Calculated properties

(0001) surface of ruthenium with every fcc hollow occupied by one hydrogen atom, adsorbed atomic N, θ = 0.99 nm⁻² / r2SCAN on r2SCAN+rVV10 geometries (remark: at best metastable, as a reacted form is lower; a bond of the surface opens) / work function Φ of the adsorbate/substrate system: 5.14 eV
O(2×1)/Mo(110) with threefold-hollow adsorption at θ_O = 0.5, intact adsorbed SiMe3(OMe), θ = 0.89 nm⁻² / r2SCAN on r2SCAN+rVV10 geometries (remark: at best metastable, as a reacted form is lower) / work function Φ of the adsorbate/substrate system: 3.97 eV
O-covered Ir(111) (0.25 ML, fcc sites, 2×2), intact adsorbed Hf(NMe2)4, θ = 0.98 nm⁻² / r2SCAN on r2SCAN+rVV10 geometries / work function Φ of the adsorbate/substrate system: 4.16 eV
clean Rh(111) surface, intact adsorbed SiMe4, θ = 1.01 nm⁻² / r2SCAN on r2SCAN+rVV10 geometries / work function Φ of the adsorbate/substrate system: 4.44 eV
bare C54-TiSi2(001), intact adsorbed GaEt3, coverage 0.64 per nm² / r2SCAN on r2SCAN+rVV10 geometries (remark: the thin slab distorts; the surface is metastable, as it has a lower form; at best metastable, as a reacted form is lower) / work function Φ of the adsorbate/substrate system: 3.59 eV
clean Co(0001) surface, reacted ClF3 (split into Cl (on Co) and 3 × F (on Co)), θ = 1.19 nm⁻² / r2SCAN on r2SCAN+rVV10 geometries (remark: other products may be lower) / work function Φ of the adsorbate/substrate system: 5.46 eV
clean NiSi(010) (Pnma setting, b the shortest axis), intact adsorbed OH, θ = 0.89 nm⁻² / r2SCAN on r2SCAN+rVV10 geometries (remark: the thin slab distorts; the surface is metastable, as it has a lower form) / work function Φ of the adsorbate/substrate system: 4.83 eV
clean Si-Co-Si trilayer-terminated CoSi₂(111), reacted H2S (split into SH (on Co and Si) and H (on Co)), θ = 0.91 nm⁻² / r2SCAN on r2SCAN+rVV10 geometries (remark: other products may be lower) / work function Φ of the adsorbate/substrate system: 4.96 eV
pristine RuAl (110) facet, intact adsorbed H2O2, θ = 1.00 nm⁻² / r2SCAN on r2SCAN+rVV10 geometries (remark: at best metastable, as a reacted form is lower) / work function Φ of the adsorbate/substrate system: 4.77 eV
pristine TiN (100) facet, intact adsorbed SiH4, θ = 0.86 nm⁻² / r2SCAN on r2SCAN+rVV10 geometries / work function Φ of the adsorbate/substrate system: 3.08 eV
clean Al(111) surface, reacted O2 (split into 2 × O (on Al)), θ = 0.91 nm⁻² / r2SCAN on r2SCAN+rVV10 geometries (remark: other products may be lower) / work function Φ of the adsorbate/substrate system: 4.04 eV
clean Cu(111) surface, reacted FNO (split into F (on Cu) and NO (on Cu)), θ = 1.14 nm⁻² / r2SCAN on r2SCAN+rVV10 geometries (remark: other products may be lower) / work function Φ of the adsorbate/substrate system: 5.24 eV
pristine NiAl (110) facet, reacted B2H6 (split into B2H5 (on Al and Ni) and H (on Ni)), θ = 1.08 nm⁻² / r2SCAN on r2SCAN+rVV10 geometries (remark: other products may be lower) / work function Φ of the adsorbate/substrate system: 4.52 eV
bare Pd(111), adsorbed product of the step MoO2Cl2 → MoO2Cl* + Cl*, coverage 0.95 per nm² / r2SCAN on r2SCAN+rVV10 geometries (remark: the product may have lower forms) / work function Φ of the adsorbate/substrate system: 5.76 eV
bare W(110), reacted SiH2I2 (split into SiH2 (on W) and 2 × I (on W)), coverage 0.88 per nm² / r2SCAN on r2SCAN+rVV10 geometries (remark: other products may be lower) / work function Φ of the adsorbate/substrate system: 4.18 eV